We ran r²SCAN-D4//ωB97X-D3(BJ) on gaseous BF(OH2) (name: aquafluoroboron) (remark: not checked against measurements; the neutral has a lower form; this method's vertical and adiabatic electronic energies are in an impossible order, so at least one is poor) and found that its EA_ad (anion is a loosely bound fragment complex) is 2.75 eV.
When gaseous SF4Br (name: bromotetrafluorosulfur) is calculated with B2GP-PLYP-D3(BJ)//ωB97X-D3(BJ) (remark: not checked against measurements; a species has a lower, rearranged form; the neutral has a lower form; this method's vertical and adiabatic electronic energies are in an impossible order, so at least one is poor), the adiabatic electron affinity (EA_a) is 4.85 eV.
We ran r²SCAN-D4//ωB97X-D3(BJ) on gaseous Mo(MeCp) (name: (methylcyclopentadienyl)molybdenum) and found that its adiabatic electron affinity (EA_a) is 1.03 eV.
We ran ωB97M-V//ωB97X-D3(BJ) on gaseous Pt(Me-amd) (name: (N,N'-dimethylacetamidinato)platinum) (remark: not checked against measurements) and found that its electron affinity (adiabatic, anion rearranged) is 1.74 eV.